DFT results

[r²SCAN] glassy Ge36As20Se25Te19 (remark: a learned potential made the glass): εs = 18.755
[r²SCAN] glassy Al0.48Hf0.26Mg0.21Si0.05O0.727N0.549 (remark: a learned potential made the glass): εs = 12.711
[r²SCAN] glassy 22.7Ta2O5-42.9SiO2-34.4ZrO2 (mol%) (remark: a learned potential made the glass): εs = 11.796
[r²SCAN] glassy 78SiO2-22B2O3 (mol%) (remark: a learned potential made the glass): εs = 3.577
[r²SCAN] amorphous Ge36As20Se44 (remark: a learned potential made the glass): εs = 14.806
[r²SCAN] glassy Si0.83La0.17O0.49N0.95 (remark: a learned potential made the glass): εs = 10.987
[r²SCAN] glassy Ge44Si22Se34 (remark: a learned potential made the glass): εs = 16.707
[r²SCAN] amorphous Ti54Nb26W20 oxide (remark: a learned potential made the glass): εs = 21.626